We ran rev-vdW-DF2 on a parallel bilayer of GaS in AbbA AbbA stacking (under a vertical pressure of 8 GPa, sites lettered from the bottom, anions in capitals) (remark: not checked against measurements) and found that its energy (enthalpy) relative to AbbA BccB stacking is 401.14 meV per unit cell and its interlayer spacing between the facing atomic planes is 3.114 Å.